Simulation summary

Crystal & Symmetry & Case & Functional & Remark & Result \\
\hline
GaAs (F-43m) with Sn on 3.12% of the Ga sites (6.9×10²⁰ cm⁻³) & - & periodic array of neutral dopants, at the undoped r2SCAN lattice & r2SCAN & the same calculation in HSE06 missed its lab check & change from spin-orbit coupling in the optical effective mass (undoped host with as many electrons in rigid bands) 0.0 % \\
diamond cubic Si & Fd-3m & substitutional Cu (CuSi), charge -2, spin 1/2, about Cs symmetry, nucleus: Si with 4 Si at 2.36 to 2.37 Å, 3.94 Å from the atom with the most spin, mean of 2 alike & PBEsol on HSE06 geometries & - & net spin on the atom (in its Voronoi cell) 0.026 electrons \\
Ru & P63/mmc & migration of the B interstitial, in the fastest direction, along [001] & r2SCAN + harmonic transition-state theory & this method missed its lab check on diffusivities & log10 of the diffusivity in m²/s (100 °C) -29.7; log10 of the diffusivity in m²/s (400 °C) -19.2; log10 of the diffusivity in m²/s (800 °C) -14.3; activation energy of diffusion (Arrhenius slope at 400 °C) 1.74 eV; log10 of the diffusion prefactor D0 in m²/s (400 °C) -6.2 \\
loss of the last ligand from Al(N(CH3)2)* to form Al* and N(CH3)2* on W(110) & - & - & optB88-vdW//rev-vdW-DF2 & this method puts whole depositions too far uphill & reaction energy (each species adsorbed separately) -0.09 eV \\
F/a-Al2O3 at 7.2 F atoms nm⁻² & - & Cl atom (in Cl3Hf; bonded to Hf; Cl-Hf 2.32 Å; one of 2 alike) of reacted HfCl4 (split into Cl3Hf (on F and O) and Cl (on Al)), coverage 0.90 per nm² & PBEsol ΔSCF on r2SCAN+rVV10 geometries & its lab check passed, but had no case like this; one small patch, and a learned potential made the glass; the surface is metastable, as it has a lower form; other products may be lower & core-level Cl 2p3/2 binding energy (from the vacuum level of the adsorbate-free surface, calibrated to one measured line) 205.03 eV \\
W2NiP3 & C2/m & r2SCAN structure, axes b < c < a & LAK + Boltzmann transport with a constant mean free path & the same calculation in r2SCAN missed its lab check & apparent carrier density from the size of the mean Hall coefficient at 295 K 3.43 ×10²² cm⁻³; Hall mobility at 295 K per nm of mean free path 0.811 cm²/(V s) \\
(101) surface of α-cristobalite SiO2 bearing 2.4 trimethylsiloxy and 2.4 OH groups per square nanometer & - & C atom (bonded to 2 H, C and Al; C-C 1.53 Å, C-Al 1.98 Å) of intact adsorbed AlEt3, coverage 0.61 per nm² & r2SCAN on r2SCAN+rVV10 geometries & one of several forms of this termination & Bader charge of C (ground state) -0.63 e; Bader charge of C (with the core hole, counting its charge) -1.32 e; adsorbate's gain of Bader electrons with the core hole (which overstates the charge transfer) 0.11 \\
gaseous CHF3 & - & - & PBE0-D3(BJ) & - & dipole moment 1.58 D; HOMO energy -11.39 eV; calculated HOMO-LUMO gap 11.34 eV; zero-point energy 66.6 kJ/mol; standard entropy at 298 K 260 J/(mol K); harmonic wavenumber of the strongest infrared band 1173 cm-1 \\
monoclinic ZrO2 & P21/c & Cl-for-O substitution (ClO), on the 4e site with 3 Zr + 1 O neighbours at a mean 2.21 Å & DD-RSH-CAM & a lower state may be missing; a charge may not be stable; this method missed its lab check on levels & zero phonon line (hole capture at charge 0) 5.74 eV; relaxation energy (hole capture at charge 0) 1.01 eV; mean phonon energy (hole capture at charge 0) 63 meV; classical barrier to nonradiative capture (hole capture at charge 0) 5.54 eV; emission peak if radiative (hole capture at charge 0) 4.73 eV; emission width at 300 K (hole capture at charge 0) 0.65 eV \\
bare monoclinic HfO2(-111) & - & ordered monolayer of the amine C10H6F17N (R-NH2 → RNH2*, R = 1H,1H,2H,2H-perfluorodecyl), 3.44 molecules per nm², 3 per cell & rev-vdW-DF2 & this kind of calculation missed its lab check; such tilts were far too large & mean tilt of the tails from the surface normal 25 degrees \\
NiAl & Pm-3m & stoichiometric crystal & RPBE + transition-state theory with r2SCAN vibrations & the same calculation in r2SCAN missed its lab check on diffusion in compounds; a lower path may exist & Arrhenius activation energy at 300 °C of the net-transport (not tracer) diffusivity of Al 2.86 eV; log10 of the net-transport (not tracer) diffusivity of Al in cm²/s at 100 °C -39.6; log10 of the net-transport (not tracer) diffusivity of Al in cm²/s at 300 °C -26.1; log10 of the net-transport (not tracer) diffusivity of Al in cm²/s at 400 °C -22.4 \\
interstitial Mg in amorphous Ta2O5 & - & charge +2, mean over cells' lowest sites & r2SCAN & this method missed its lab check; a learned potential made the glass & distance from Mg to its nearest atom 1.99 Å \\
gas-phase reaction SiPh(OMe)3 → SiHPh(OMe)2 + HCHO & - & - & PBE0-D3(BJ) & not checked against measurements & activation enthalpy at 298 K (one step) 296.0 kJ/mol; activation entropy at 298 K and 1 bar (one step) -20 J/(mol K) \\
clean Si(001)-(2×1) under −1.5% biaxial strain & - & reaction In (adatom) + Si (top layer) → In (top layer) + Si (adatom) (an adatom's exchange into the top layer), 2.29 nm² cell & r2SCAN+rVV10 & - & zero-point correction to the activation barrier -0.02 eV; zero-point correction to the reaction energy 0.00 eV \\
polar orthorhombic HfO2 whose cation sites are 12.5% Gd and 6.25% Ti, with 3.12% of the O sites vacant to compensate & - & stress-free, one quasi-random Hf26Gd4Ti2O62 cell, uniform polarization reversal with oxygen crossing the cation planes, through Pbcm & r2SCAN+rVV10 & the polar phase is strongly distorted & mean travel of the anions relative to the cations 0.756 Å; effective charge of an anion over its travel -2.01 e \\
amorphous InGaZnO4 (cooled at 270 K/ps) & - & O atom (neighbours Zn at 1.89 Å (which has 4 O), Zn at 1.95 Å (5 O), In at 2.02 Å (5 O); 3.09 Å from the defect) at an O vacancy (charge +2; the missing O was bonded to 1 In, 1 Ga and 2 Zn; nearest metals In at 2.4 Å, Zn at 2.4 Å, Ga at 2.6 Å, Zn at 3.0 Å and Zn at 3.2 Å) & r2SCAN with a full core hole & such values missed their lab check; a learned potential made the glass & shift of the onset of the O K-edge absorption (relative to the same atom without the defect) -0.43 eV; shift of the centroid of the O K-edge absorption (relative to the same atom without the defect) -0.17 eV \\
amorphous TiO2 surface bearing 4.1 OH groups per nm² & - & reaction OH* + aniline → NHPh* + H2O, 1.46 nm² cell, gas at 10 Pa & transition-state theory on r2SCAN+rVV10 & this method missed its lab check on sticking probabilities; one patch of a glass that a learned potential made & Arrhenius activation energy of the reaction from the adsorbed state (250 °C) 0.97 eV; log10 of the prefactor of the reaction from the adsorbed state in s⁻¹ (250 °C) 12.6; log10 of the rate constant of the reaction from the adsorbed state in s⁻¹ (250 °C) 3.2; log10 of the reverse rate constant in s⁻¹ (250 °C) 7.6; log10 of the reaction probability per collision (250 °C) -3.5 \\
B2 LuRh & - & r2SCAN structure & HSE06 & - & ballistic conductance per area (across the (001) plane) 0.443 ×10¹⁵ S/m²; ballistic conductance per area (across the (110) plane) 0.469 ×10¹⁵ S/m²; ballistic conductance per area (across the (111) plane) 0.475 ×10¹⁵ S/m² \\
bare TiN(100) & - & reaction [C4H7O]* + Ru(tmm)(CO)3 → [C4H7O]Ru(tmm)(CO)2* + CO (Ru(tmm)(CO)3 = tricarbonyl(trimethylenemethane)ruthenium) at a full inhibitor layer of butanal (bound by butanal → C4H7O* + ½ H2; 5.6 per nm²), 1.78 nm² cell & rev-vdW-DF2//r2SCAN+rVV10 & not checked against measurements & reaction energy (from the separated reactants to the adsorbed products) 2.47 eV \\
CH3CHCHC adsorbate on Mo3Si(110), Si-terminated & - & - & rev-vdW-DF2 & - & shortest bond from adsorbate C to surface Si 1.85 Å; shortest bond from adsorbate C to surface Mo 2.16 Å; longest C-C bond length within the adsorbate 1.53 Å; longest C-H bond length within the adsorbate 1.11 Å \\
bixbyite In2O3 & - & Sc-for-In substitution (ScIn), on the In site with 6 O neighbours at a mean 2.19 Å, net spin 1 μB at charge +1 and 0 μB at charge 0 & DD-r2SCAN & from an extrapolated curve; such barriers missed their lab check, and real ones can be far lower & Marcus capture barrier (electron capture at charge +1) 0.70 eV \\
beta-Si3N4 & P63/m & Re on Si's site, net spin 0 μB at charge -1 and 1 μB at charge -2, in a metastable form at charge -1 & r2SCAN & one charge is never the lowest (negative U); such values missed their lab check & relaxation energy (charge -1, from the geometry of charge -2) 0.85 eV; Huang Rhys factor (charge -1, from the geometry of charge -2) 22; effective phonon energy (charge -1, along the -1/-2 configuration coordinate) 32 meV; relaxation energy (charge -2, from the geometry of charge -1) 0.83 eV; Huang Rhys factor (charge -2, from the geometry of charge -1) 22; effective phonon energy (charge -2, along the -1/-2 configuration coordinate) 30 meV \\
a-In-Zn-O (cation ratio In:Zn = 1:5) & - & O atom (bonded to 4 Zn; 2.70 Å from the defect) at interstitial H (charge +1; as a hydroxyl; nearest metals Zn at 2.4 Å, Zn at 2.5 Å, Zn at 2.6 Å, Zn at 2.6 Å and Zn at 2.7 Å) & HSE06 on r2SCAN geometries & such values missed their lab check; a learned potential made the glass; includes a lasting rearrangement of the glass & quadrupole coupling C_Q of ¹⁷O -1.32 MHz \\
Σ33 (225)[1-10] symmetric tilt grain boundary in CsCl-type IrAl & - & - & PBEsol & not checked against measurements & work of separation 3.90 J/m² \\